Simulation summary

Calculations on Pd3V2 (Cmcm, no. 63) with MACE-MPA-0 (machine-learned potential) yield a lowest q = 0 optical phonon frequency ν_opt (minus sign if imaginary) of 81.48 1/cm.

Calculations on Pt2CoZr (I4/mmm, no. 139) with EAM (force field) yield a lowest q = 0 optical phonon frequency ν_opt (minus sign if imaginary) of 96.33 1/cm.

With PET-OMAD-S (machine-learned potential), we obtain for Ga2PdPtCa (P4/nmm, no. 129) a lowest q = 0 optical phonon frequency ν_opt (minus sign if imaginary) of 43.37 1/cm.

With GGA-PBEsol, we obtain for MgZn4Se4Te (Imm2) a lowest q = 0 optical phonon frequency ν_opt (minus sign if imaginary) of 42.07 1/cm.

Calculations on Y2RuF2 (I4/mmm) with PET-MAD-S 1.6 (machine-learned potential) yield a lowest q = 0 optical phonon frequency ν_opt (minus sign if imaginary) of 101.7 1/cm.

Calculations on ScHfRhCo (F-43m) with GGA-PBEsol yield a lowest q = 0 optical phonon frequency ν_opt (minus sign if imaginary) of 146.1 1/cm.

Calculations on SnLa2BaO6 (P2_1/c, no. 14) with SevenNet-0 (machine-learned potential) yield a lowest q = 0 optical phonon frequency ν_opt (minus sign if imaginary) of 17.13 1/cm.

Calculations on ordered GeS0.5Se0.25Te0.25 (R3m, no. 160) with PET-OMat-S (machine-learned potential) yield a lowest q = 0 optical phonon frequency ν_opt (minus sign if imaginary) of 41.85 1/cm.